DFT results

formula; symmetry; case; functional; remark; phonon thermal conductivity at 200 K [W/(m K)]; phonon thermal conductivity at 400 K [W/(m K)]; phonon thermal conductivity at 600 K [W/(m K)]
zinc-blende InP; -; Ge replacing In, 1E20 defects/cc, defect charge +1, free-carrier scattering off; r2SCAN + T-matrix and Boltzmann transport; "this method missed its lab check on dopants that give free carriers; the defect's scattering is probably a little low"; 52.6; 27.7; 17.9
corundum-type Ga2O3; -; vacant O lattice site, neutral defects, 1 × 10²⁰ cm⁻³, directionally averaged; r2SCAN + T-matrix and Boltzmann transport; "this method missed its lab check; may not be converged in the phonon mesh; the change in the bonds probably reaches beyond the atoms calculated; a lower structure may have been missed; this charge state may not be the stable one"; 21.9; 10.4; 6.96
4H-SiC; P63mc, hexagonal; Zn replacing C, polytype 4H, site C(h), charge state 0, 2 unpaired e⁻, defect conc. 1E20/cm³, avg. over directions; r2SCAN + T-matrix and Boltzmann transport; "this method missed its lab check; leaves out scattering by the defect's spin or reorientation; may not be converged in the phonon mesh"; 198; 98.6; 70.9
zinc-blende AlAs; F-43m, cubic; Ni in an interstitial position, with 1 × 10²⁰ cm⁻³ of charge-neutral defects; PBEsol (partly with r2SCAN force constants) + T-matrix and Boltzmann transport; "the same calculation in r2SCAN missed its lab check; rough, as an atom is too loosely held to be harmonic"; 39.6; 22.8; 16.3
ZnInGaO4; R3m; W on Zn's site, ordered model, charge +4, no free-carrier scattering, 1e20 defects/cm³, averaged over directions; r2SCAN + T-matrix and Boltzmann transport; "this method missed its lab check on dopants that give free carriers; the defect's scattering is probably a little low; the real, disordered material conducts heat much less well"; 22.6; 11.6; 8.10
zinc-blende GaAs; -; H in an interstitial position, 1E20 defects/cc, defect charge -1, free-carrier scattering off; r2SCAN + T-matrix and Boltzmann transport; "this method missed its lab check on dopants that give free carriers; the defect's scattering is probably a little low"; 32.6; 18.7; 13.2
diamond (C); -; substitutional Sb, charge state q = 0, spin S = 1/2, defect density 1×10²⁰ cm⁻³; PBEsol (partly with r2SCAN force constants) + T-matrix and Boltzmann transport; "the same calculation in r2SCAN missed its lab check; leaves out scattering by the defect's spin or reorientation; rough, as its electronic state depends on the k-points; the force constants are rough; sensitive to a small gap between the defect's levels"; 607; 416; 378
zinc-blende GeSi; -; B replacing Si, ordered cell, defect charge -1, defect density 1e20 cm⁻³, scattering by free carriers not included; PBEsol (partly with r2SCAN force constants) + T-matrix and Boltzmann transport; "the same calculation in r2SCAN missed its lab check on dopants that give free carriers; the real, disordered material conducts heat much less well"; 131; 64.5; 42.2